Simulation summary

Within a collision-limit estimate on ωB97M-V//PBE0-D3(BJ), the gas-phase reaction [BH2(NEtMe)]2 → 2 BH2(NEtMe) (remark: not checked against measurements) is found to have a log10 of an upper bound on the high-pressure rate constant in s⁻¹ (200 °C) of 12.1.